ωB97M-V/SMD//B3LYP-D4 with no outer waters predicts that [Fe(C2H6O7P2)(OH)(H2O)3](aq) (octahedral, sextet, ligand bound by 2 phosphoryl O, protonated at alcohol O and phosphoryl O ×2; ligand, in any protonation state: 1-hydroxyethane-1,1-diphosphonate) has an intrinsic atomic orbital charge on Fe of 1.89 e, an intrinsic atomic orbital charge on the 1-hydroxyethane-1,1-diphosphonate ligand of -1.52 e, an intrinsic atomic orbital charge on the hydroxide ligand of -0.60 e, a mean intrinsic atomic orbital charge per water ligand of 0.07 e, an intrinsic atomic orbital charge on the most positive H of 0.441 e and a spin population on Fe of 4.30. ωB97M-V/SMD//B3LYP-D4 with no outer waters gives aqueous [Fe(C4H4O6)(H2O)4]⁺ (octahedral, sextet, ligand bound by 1 alcohol O and 1 carboxyl O, protonated at alcohol O and carboxyl O; ligand, in any protonation state: L-tartrate) an intrinsic atomic orbital charge on Fe of 1.89 e, an intrinsic atomic orbital charge on the L-tartrate ligand of -1.30 e, a mean intrinsic atomic orbital charge per water ligand of 0.10 e, an intrinsic atomic orbital charge on the most positive H of 0.445 e and a spin population on Fe of 4.29. ωB97M-V/SMD//B3LYP-D4 with no outer waters predicts that Fe(C2H3N3)(OH)(H2O)4²⁺ (aq) (octahedral, sextet, ligand bound by 1 ring N, protonated at ring N; ligand, in any protonation state: 1,2,3-triazole) has an intrinsic atomic orbital charge on Fe of 1.89 e, an intrinsic atomic orbital charge on the 1,2,3-triazole ligand of 0.19 e, an intrinsic atomic orbital charge on the hydroxide ligand of -0.54 e, a mean intrinsic atomic orbital charge per water ligand of 0.11 e, an intrinsic atomic orbital charge on the most positive H of 0.448 e and a spin population on Fe of 4.30.